Simulation summary

- Ga DB (As_2O back-bonded) near Al2O3/GaAs(001) with Ga termination, 0.7 Å deep in GaAs, from interface 1 at its cation-terminated top (001) face bordering Al2O3: TASK (remark: one site in one model; shallow levels aren't counted) stable charge with the Fermi level at the VBM of GaAs 1 e, stable charge with the Fermi level at the CBM of GaAs -1 e